crystal  case  method  remark  thermochemical threshold energy at 0 K [eV]
gas-phase electron-impact dissociative ionization e + Co(CO)2(NO)(NH3) → Co(CO)2(NO)⁺ + NH3 + 2e  -  ωB97M-V//ωB97X-D3(BJ)  not checked against measurements; spin-contaminated  8.18
gas-phase dissociative electron attachment e⁻ + Ta(NEt2)3 → Ta(NEt2)2⁻ + NEt2  -  PBE0-D3(BJ)//ωB97X-D3(BJ)  not checked against measurements; a ground state's spin is unsure  3.41
the gas-phase dissociative electron attachment e⁻ + α-terpinene → C9H13⁻ (SMILES C[CH]C1=CC=C(C)CC1) + CH3  parent molecule: 1-isopropyl-4-methyl-1,3-cyclohexadiene  B2GP-PLYP-D3(BJ)//ωB97X-D3(BJ)  not checked against measurements  2.10
gas-phase ion-pair formation e⁻ + nPrCOOH → CH3CH2CH2CO2⁺ (as loosely held pieces) + H⁻ + e⁻  parent molecule: butyric acid  ωB97M-V//ωB97X-D3(BJ)  not checked against measurements  10.10
the gas-phase dissociative electron attachment e⁻ + ZnHCl → ZnCl⁻ + H  -  CCSD(T)//ωB97X-D3(BJ)  not checked against measurements  1.28
gas-phase ion-pair formation e⁻ + GeEt3Cl → GeEt3⁺ + Cl⁻ + e⁻  -  ωB97M-V//ωB97X-D3(BJ)  not checked against measurements  6.98
reaction SiCl3(g) + e⁻ → SiCl2⁺(g) + Cl(g) + 2e⁻  -  r2SCAN-D4//ωB97X-D3(BJ)  not checked against measurements  12.47
the gas-phase ion-pair formation e⁻ + MoMeF → MoMe⁺ + F⁻ + e⁻  -  CCSD(T)//ωB97X-D3(BJ)  not checked against measurements  9.17
dissociative electron attachment to gas-phase RhCl(PF3) yielding Rh(PF3)⁻ + Cl  -  CCSD(T)//ωB97X-D3(BJ)  not checked against measurements; a ground state's spin is unsure  1.58
gas-phase dissociative ionization e⁻ + InF3(NHMe2) → InF3 + HNMe2⁺ + 2 e⁻  -  r2SCAN-D4//ωB97X-D3(BJ)  not checked against measurements  9.61
electron-attachment-induced fragmentation of an isolated (NbF5)2 cluster into NbF5⁻ and NbF5  -  ωB97M-V//ωB97X-D3(BJ)  not checked against measurements  -0.95
the gas-phase ion-pair formation e⁻ + AlMe(OAc) → AlMe⁺ + OAc⁻ + e⁻  -  B2GP-PLYP-D3(BJ)//ωB97X-D3(BJ)  not checked against measurements  8.70
gas-phase dissociative electron attachment e⁻ + iPr-fmd → (CH3)2CHNCH⁻ + NiPr  parent molecule: the neutral radical of the N,N'-diisopropylformamidinato ligand  CCSD(T)//ωB97X-D3(BJ)  not checked against measurements  2.97
gas-phase dissociative electron attachment e⁻ + Ru(EtCp)(CO)2 → Ru(CO)2⁻ + EtCp  -  PBE0-D3(BJ)//ωB97X-D3(BJ)  not checked against measurements  2.69
the gas-phase dissociative electron attachment e⁻ + InH(OiPr) → InH + OiPr⁻  -  ωB97M-V//ωB97X-D3(BJ)  not checked against measurements  0.14
reaction PI3(g) + e⁻ → PI2⁺(g) + I(g) + 2e⁻  -  r2SCAN-D4//ωB97X-D3(BJ)  not checked against measurements  9.93
dissociative ionization of gaseous Ga(SH) by electron impact yielding Ga⁺ + SH + 2 e⁻  -  ωB97M-V//ωB97X-D3(BJ)  not checked against measurements  9.45
gas-phase dissociative electron attachment e⁻ + WCpH → WH + Cp⁻  -  CCSD(T)//ωB97X-D3(BJ)  not checked against measurements  2.34
ionizing collision of an electron with a free InCl2(OCH2CF3) molecule producing InCl(OCH2CF3) + Cl⁺ + 2e  -  r2SCAN-D4//ωB97X-D3(BJ)  not checked against measurements  16.71
the gas-phase dissociative ionization e⁻ + PHMe2 → PMe2 + H⁺ + 2 e⁻  -  r2SCAN-D4//ωB97X-D3(BJ)  not checked against measurements  16.82
gas-phase dissociative ionization e⁻ + SnMe3(OSiMe3) → SnMe2(OSiMe3) + CH3⁺ + 2 e⁻  -  ωB97M-V//ωB97X-D3(BJ)  not checked against measurements  12.71
gas-phase dissociative ionization e⁻ + TeCl(NHMe) → Te(NHMe) + Cl⁺ + 2 e⁻  -  B2GP-PLYP-D3(BJ)//ωB97X-D3(BJ)  not checked against measurements  15.59
the gas-phase dissociative ionization e⁻ + Ta(NMe2)5 → Ta(NMe2)4⁺ + NMe2 + 2 e⁻  -  ωB97M-V//ωB97X-D3(BJ)  not checked against measurements  7.25
gas-phase ion-pair formation e⁻ + ZnMe(O2CH) → ZnMe⁺ + O2CH⁻ + e⁻  -  CCSD(T)//ωB97X-D3(BJ)  not checked against measurements  8.59
ion-pair production in the gas phase (e + CFBr2 → CFBr⁺ + Br⁻ + e)  -  PBE0-D3(BJ)//ωB97X-D3(BJ)  not checked against measurements  8.56
the gas-phase dissociative electron attachment e⁻ + W(NtBu)2(NMe2)2 → W(NtBu)(NMe2)2⁻ + NtBu  -  B2GP-PLYP-D3(BJ)//ωB97X-D3(BJ)  not checked against measurements  5.61
ionizing collision of an electron with a free ReO(NH2) molecule producing Re(NH2) + O⁺ + 2e  -  B2GP-PLYP-D3(BJ)//ωB97X-D3(BJ)  not checked against measurements  20.61
gas-phase dissociative electron attachment e⁻ + BiMe3 → BiMe2 + CH3⁻  -  r2SCAN-D4//ωB97X-D3(BJ)  not checked against measurements  2.11
gas-phase dissociative ionization e⁻ + BF3(NCMe) → BF2(NCMe) + F⁺ + 2 e⁻  NCMe: acetonitrile  CCSD(T)//ωB97X-D3(BJ)  not checked against measurements  23.34
the gas-phase dissociative ionization e⁻ + GeH3I → GeH3⁺ + I + 2 e⁻  -  r2SCAN-D4//ωB97X-D3(BJ)  not checked against measurements  10.94
the gas-phase dissociative ionization e⁻ + MoOS → MoO + S⁺ + 2 e⁻  -  PBE0-D3(BJ)//ωB97X-D3(BJ)  not checked against measurements  15.08
the gas-phase ion-pair formation e⁻ + SnCl4(thf) → SnCl4⁻ + THF⁺ + e⁻  thf: tetrahydrofuran  PBE0-D3(BJ)//ωB97X-D3(BJ)  not checked against measurements  7.05